Calculated properties

## Re₉Al₈Si₁₀ (I4mm, no. 107)
r²SCAN results
E_f: -0.5 eV per atom